First-principles data

At the harmonic transition-state theory on optB88-vdW//rev-vdW-DF2 level, the reaction Rh(EtCp)(chd)* → Rh(chd)* + (EtCp)* on Rh(211) (chd: 1,3-cyclohexadiene) (remark: the same calculation in rev-vdW-DF2 missed its lab check on barriers; an adsorbate's ring lies on the surface, and has nearly left its metal; DFT didn't follow the whole path; the saddle is mainly another motion than the bond's breaking) shows a log10(kf/s⁻¹) at 200 °C of 12.5, a log10(kf/s⁻¹) at 300 °C of 12.6 and a log10(kf/s⁻¹) at 400 °C of 12.7.
At the harmonic transition-state theory on rev-vdW-DF2 level, the surface reaction OC(O)CHC(O)O* + O* ⟶ OC(O)CC(O)O* + OH* on the Pt(111) slab (remark: this method missed its lab check on barriers) shows a log10(kf/s⁻¹) at 200 °C, per site at unit coverages of -1.4, a log10(kf/s⁻¹) at 300 °C, per site at unit coverages of 1.1, a log10(kf/s⁻¹) at 400 °C, per site at unit coverages of 3.0 and a common logarithm of the rate constant of the back reaction in s⁻¹ per site, at 300 °C and unit coverages of 1.4.